Simulation summary

crystal; system; method; remark; result
boron-doped wurtzite Ga0.75Sc0.25N (2.08% of cation sites); cell relaxed to zero stress, single Ga35Sc12BN48 SQS, all units switched together via the layered hexagonal phase; PBEsol; -; Ps along c (ΔP/2) 121.5 μC/cm2
gadolinium-doped wurtzite GaN (16.7% of cation sites); (0001) film, -1% biaxial strain, Ga40Gd8N48 SQS cell, homogeneous polarization switching via the h-BN-like structure; r²SCAN; -; Ps along c (ΔP/2) 124.8 μC/cm2
gallium-doped wurtzite Al0.75Sc0.25N (8.33% of cation sites); (0001) film, -3% biaxial strain, Al32Sc12Ga4N48 SQS cell, homogeneous polarization switching via the h-BN-like structure; r²SCAN; -; Ps along c (ΔP/2) 134.8 μC/cm2
boron-doped wurtzite GaN (8.33% of cation sites); (0001) film, +1% biaxial strain, Ga44B4N48 SQS cell, homogeneous polarization switching via the h-BN-like structure; r²SCAN+rVV10; -; "Ps along c (ΔP/2) 134.6 μC/cm2; mean anion–cation relative displacement 1.225 Å; effective charge per anion over the polarization reversal path -3.00 e"
gadolinium-doped wurtzite AlN (33.3% of cation sites); (0001) film, 0% biaxial strain, Al32Gd16N48 SQS cell, homogeneous polarization switching via the h-BN-like structure; r²SCAN+rVV10; -; "Ps along c (ΔP/2) 108.4 μC/cm2; mean anion–cation relative displacement 1.157 Å; effective charge per anion over the polarization reversal path -2.98 e"
polar orthorhombic (Pca21) ZrO2; (111) film, -3% biaxial strain, homogeneous switching with exchange of the polar and spacer layers; r²SCAN+rVV10; not checked against measurements; "Ps along c (ΔP/2) 60.1 μC/cm2; out-of-plane component of the spontaneous polarization (Ps) 36.3 μC/cm2"
magnesium-doped wurtzite ZnO (50% of cation sites); (0001) film, +3% biaxial strain, Zn24Mg24O48 SQS cell, homogeneous polarization switching via the h-BN-like structure; r²SCAN; -; Ps along c (ΔP/2) 64.6 μC/cm2
gadolinium-doped wurtzite GaN (8.33% of cation sites); (0001) film, +2% biaxial strain, Ga44Gd4N48 SQS cell, homogeneous polarization switching via the h-BN-like structure; r²SCAN; -; Ps along c (ΔP/2) 118.9 μC/cm2
wurtzite polymorph of ZnO; film orientation (0001), biaxial strain -3%, switching path: uniform, via layered hexagonal; r²SCAN; -; Ps along c (ΔP/2) 98.1 μC/cm2
scandium-doped wurtzite GaN (33.3% of cation sites); (0001) film, +1% biaxial strain, Ga32Sc16N48 SQS cell, homogeneous polarization switching via the h-BN-like structure; r²SCAN+rVV10; -; "Ps along c (ΔP/2) 111.1 μC/cm2; mean anion–cation relative displacement 1.116 Å; effective charge per anion over the polarization reversal path -3.07 e"
wurtzite AlN with B on 8.33% of the cation sites, with the dopants filling adjacent basal planes in turn; stress-free, Al44B4N48 cell, uniform polarization reversal through the layered hexagonal structure; r²SCAN; -; Ps along c (ΔP/2) 139.4 μC/cm2
wurtzite GaN with Sc on 16.7% of the cation sites, with the dopants filling adjacent basal planes in turn; stress-free, Ga40Sc8N48 cell, uniform polarization reversal through the layered hexagonal structure; LDA; -; Ps along c (ΔP/2) 130.0 μC/cm2
scandium-doped wurtzite GaN (20.8% of cation sites); cell relaxed to zero stress, single Ga38Sc10N48 SQS, all units switched together via the layered hexagonal phase; r²SCAN; -; Ps along c (ΔP/2) 123.5 μC/cm2
gadolinium-doped wurtzite AlN (16.7% of cation sites); cell relaxed to zero stress, single Al40Gd8N48 SQS, all units switched together via the layered hexagonal phase; PBEsol; -; Ps along c (ΔP/2) 120.1 μC/cm2
gallium-doped wurtzite Al0.67Sc0.33N (16.7% of cation sites); (0001) film, -1% biaxial strain, Al24Sc16Ga8N48 SQS cell, homogeneous polarization switching via the h-BN-like structure; r²SCAN; -; Ps along c (ΔP/2) 119.2 μC/cm2
ferroelectric orthorhombic (Pca2_1) Hf0.25Zr0.75O2 with 3.12% uncompensated oxygen vacancies (per O site); zero external stress, one special quasi-random Zr24Hf8O62 cell, domain-wall-free switching with interchange of the spacer and polar layers; r²SCAN+rVV10; "not checked against measurements; an electronic state is unsure"; Ps along c (ΔP/2) 54.9 μC/cm2
wurtzite AlN with Sc on 16.7% of the cation sites; (0001) film at +1% biaxial strain, one quasi-random Al40Sc8N48 cell, uniform polarization reversal through the layered hexagonal structure; PBEsol; -; Ps along c (ΔP/2) 116.3 μC/cm2
scandium-doped wurtzite AlN (33.3% of cation sites); (0001) film, -2% biaxial strain, Al32Sc16N48 SQS cell, homogeneous polarization switching via the h-BN-like structure; r²SCAN+rVV10; -; "Ps along c (ΔP/2) 123.3 μC/cm2; mean anion–cation relative displacement 1.182 Å; effective charge per anion over the polarization reversal path -2.95 e"
wurtzite GaN alloyed with Zn at 2.08% of the metal sites and O at 2.08% of the non-metal sites; cell relaxed to zero stress, single Ga47ZnN47O SQS, all units switched together via the layered hexagonal phase; PBEsol; -; Ps along c (ΔP/2) 132.6 μC/cm2
boron-doped wurtzite Al0.67Sc0.33N (4.17% of cation sites); cell relaxed to zero stress, single Al30Sc16B2N48 SQS, all units switched together via the layered hexagonal phase; LDA; -; Ps along c (ΔP/2) 106.1 μC/cm2
scandium-doped wurtzite GaN (25% of cation sites) with dopants only in alternate basal planes; Ga36Sc12N48 cell relaxed to zero stress, spatially uniform P reversal passing through the layered hexagonal configuration; r²SCAN+rVV10; -; "Ps along c (ΔP/2) 122.1 μC/cm2; mean anion–cation relative displacement 1.233 Å; effective charge per anion over the polarization reversal path -2.97 e"
boron-doped wurtzite AlN (16.7% of cation sites); (0001) film, -3% biaxial strain, Al40B8N48 SQS cell, homogeneous polarization switching via the h-BN-like structure; r²SCAN+rVV10; -; "Ps along c (ΔP/2) 156.3 μC/cm2; mean anion–cation relative displacement 1.233 Å; effective charge per anion over the polarization reversal path -2.90 e"
wurtzite GaN alloyed with Mg at 2.08% of the metal sites and O at 2.08% of the non-metal sites; cell relaxed to zero stress, single Ga47MgN47O SQS, all units switched together via the layered hexagonal phase; r²SCAN; -; Ps along c (ΔP/2) 131.9 μC/cm2
boron-doped wurtzite GaN (4.17% of cation sites); cell relaxed to zero stress, single Ga46B2N48 SQS, all units switched together via the layered hexagonal phase; PBEsol; -; Ps along c (ΔP/2) 136.1 μC/cm2
scandium-doped wurtzite GaN (50% of cation sites); (0001) film, -3% biaxial strain, Ga24Sc24N48 SQS cell, homogeneous polarization switching via the h-BN-like structure; LDA; -; Ps along c (ΔP/2) 121.5 μC/cm2
scandium-doped wurtzite AlN (50% of cation sites); (0001) film, -1% biaxial strain, Al24Sc24N48 SQS cell, homogeneous polarization switching via the h-BN-like structure; r²SCAN; -; Ps along c (ΔP/2) 96.8 μC/cm2
wurtzite AlN alloyed with Mg at 4.17% of the metal sites and O at 4.17% of the non-metal sites; cell relaxed to zero stress, single Al46Mg2N46O2 SQS, all units switched together via the layered hexagonal phase; r²SCAN; -; Ps along c (ΔP/2) 131.4 μC/cm2
boron-doped wurtzite Al0.67Sc0.33N (16.7% of cation sites); (0001) film, -1% biaxial strain, Al24Sc16B8N48 SQS cell, homogeneous polarization switching via the h-BN-like structure; PBEsol; -; Ps along c (ΔP/2) 105.7 μC/cm2
wurtzite Al0.67Sc0.33N with Ga on 8.33% of the cation sites; (0001) film at +2% biaxial strain, one quasi-random Al28Sc16Ga4N48 cell, uniform polarization reversal through the layered hexagonal structure; r²SCAN+rVV10; -; "Ps along c (ΔP/2) 96.7 μC/cm2; mean anion–cation relative displacement 0.913 Å; effective charge per anion over the polarization reversal path -3.10 e"
polar orthorhombic (Pca21) Hf0.5Zr0.5O2; (001) film at +3% biaxial strain, one quasi-random Hf16Zr16O64 cell, uniform polarization reversal through the tetragonal structure; r²SCAN; "not checked against measurements; the tetragonal structure is no minimum here, so the path may pass by others"; Ps along c (ΔP/2) 37.4 μC/cm2
yttrium-doped wurtzite AlN (25% of cation sites); cell relaxed to zero stress, single Al36Y12N48 SQS, all units switched together via the layered hexagonal phase; LDA; -; Ps along c (ΔP/2) 112.5 μC/cm2
wurtzite GaN with Sc on 41.7% of the cation sites, with the dopants confined to every second basal plane; stress-free, Ga28Sc20N48 cell, uniform polarization reversal through the layered hexagonal structure; PBEsol; -; Ps along c (ΔP/2) 113.3 μC/cm2